| compound | symmetry | system | functional | remark | substitution energy E_sub [eV] |
|---|---|---|---|---|---|
| tetragonal Cu2 P1 S4 | #121 | Se_P, 1 in 8 | r2SCAN+D3(BJ)+SOC | doubtful: it includes the strain energy of another functional's geometry | 2.62 |
| triclinic Mn1 Na2 O7 P2 | #2 | Ag_Na (5-fold site), 1 in 8 | HSE06 hybrid DFT | - | 3.26 |